formula & space group & case & functional & remark & result \\
\hline
pristine InP(110) & - & Cl atom (in Cl3Ti; bonded to Ti; one of 3 alike) of the adsorbed product of the step TiCl4 → TiCl3* + Cl*, adsorbed at a surface density of 0.68 × 10¹⁴ per cm² & r²SCAN+rVV10 & the product may have lower forms & Cl–Ti bond length 2.23 angstrom; vertical distance above the highest heavy atom of the adsorbate-free surface 1.5 angstrom \\
zincblende Si₀.₅Ge₀.₅ & F4̄3m & interstitial cobalt atom, an ordered alloy, charge 0, spin 3/2, about Td symmetry, nucleus: Si with 4 Ge at 2.40 Å, 7.21 Å from the atom with the most spin, mean of 4 alike & hybrid DFT (HSE06) & the isotropic part lacks core polarization & isotropic ²⁹Si hyperfine parameter A_iso -3.19 MHz; axial spin-dipolar term b of the ²⁹Si A-tensor (A∥ = a_iso + 2b) -0.06 MHz \\
amorphous SiO₂ film on amorphous InGaZnO₄ & - & In atom (bonded to 6 O at 2.03 to 2.37 Å; 3.2 Å from the defect's centre; 1.8 Å into the amorphous InGaZnO4 from the interface) at a Ga vacancy with added H (charge -2; 3.0 Å into the amorphous InGaZnO4 from the interface) in a stack & r²SCAN ΔSCF on HSE06 geometries & atoms' shifts narrowly missed their lab check; one small model of the interface; includes a wider rearrangement of the stack & In 3d core-level shift relative to the same atom in the defect-free structure -0.14 eV \\
heavily doped InSb (F-43m) with 3.12% substitution of In by Be ([Be] = 4.5×10²⁰ cm⁻³) & - & neutral dopants in a periodic supercell, lattice constants fixed at the undoped r2SCAN+rVV10 values, without SOC & LAK on r²SCAN geometries & not checked against measurements & Fermi level position below the VBM in a rigid-band model of the undoped host with the same number of holes 0.198 eV; DOS(E_F) of the pristine host under equivalent rigid-band hole doping 3.6e+21 per eV per cm³ \\
precursor complex in the gas-phase ligand metathesis of RhCl(CO)₂ with SiF₄ giving RhF(CO)₂ and SiClF₃ & - & S = 0 & PBE0-D3(BJ)//ωB97X-D3(BJ) & not checked against measurements & ΔH(298 K) relative to separated reactants -31.7 kJ/mol \\
bixbyite In2O3 & Ia-3 & Ga on In's site next to Ga on In's site, charge +1, spin 1/2, on the In site with 6 O at a mean 2.18 Å and the In site with 6 O at a mean 2.19 Å, about C1 symmetry, nucleus: Ga with 5 O at 1.90 to 2.06 Å, part of the defect, 2.75 Å from the atom with the most spin & r²SCAN on HSE06 geometries & - & spin density integrated over the atom's Voronoi cell -0.006 electrons \\
amorphous ternary oxide containing gallium and zinc in a mole ratio of 2 to 1 & - & Zn atom (with a share of the trapped electrons; neighbours O at 1.99, 2.00 and 2.06 Å; nearest metal Ga at 2.56 Å; 4.32 Å from the defect) at interstitial H (charge -1; as a hydroxyl; nearest metals Ga at 2.4 Å, Ga at 2.4 Å, Ga at 2.7 Å, Zn at 2.8 Å and Ga at 3.1 Å) & DFT (r2SCAN) & a learned potential made the glass; metals trap two of the electrons; includes a lasting rearrangement of the glass & s-electron gain inside the atomic sphere vs. the same atom with no defect 0.06 \\
molybdenum mononitride & Pnma & interstitial oxygen atom, most stable configuration, O on the site of a displaced N atom, 6 Mo and 4 N neighboring O, host N left off lattice positions, O from H₂O with H₂ evolution & RPBE on rescaled r²SCAN geometries & not checked against measurements; the defect's cell may have distorted, which slightly raises its energy; the lowest interstitial has a host atom off its site, which may take a high barrier to reach; in the undisturbed crystal it would dissolve less, bind to vacancies much more strongly and perhaps move faster & dissolution energy neglecting zero-point vibrations 3.70 eV; E_sol incl. r2SCAN ZPE 3.48 eV \\
polar orthorhombic (Pca21) ZrO2 with Al on 6.25% of the cation sites and Ta on 6.25% of the cation sites & - & (001) film at 0% biaxial strain, one quasi-random Zr28Al2Ta2O64 cell, uniform polarization reversal through the tetragonal structure & HSE06 on r²SCAN+rVV10 geometries & not checked against measurements & transition-state energy for polarization switching, relative to the initial polar state 24.5 meV per formula unit \\
intermediate in the aqueous cleavage of the Si-C bond of Si(OH)F2-CH3 (a cluster model of a low-k organosilicate) by HF with H3O⁺ & - & 3 further explicit waters, etchant at 1 mol/L, its parts already together, associative path; at this point: adduct & B3LYP-D4/C-PCM & - & silicon–carbon separation along the bond to the leaving group 1.857 angstrom \\
bixbyite scandium(III) oxide & - & iridium atom occupying a scandium lattice site, Wyckoff 8a site, 6-fold coordinated by O, mean neighbour distance 2.12 Å & r²SCAN with HSE06 band edges & spin-orbit coupling matters here, and is left out; less sure for a partly filled d or f shell; the host's gap may be too narrow & (0/3−) CTL above the VBM 4.73 eV; (0/3−) CTL below the CBM 0.96 eV \\
gas-phase dissociative ionization e⁻ + Si(NMe2)2(OMe) → Si(NMe2)(OMe) + NMe2⁺ (rearranged) + 2 e⁻ & - & - & PBE0-D3(BJ)//ωB97X-D3(BJ) & not checked against measurements & reaction threshold energy from thermochemistry at 0 K 7.80 eV \\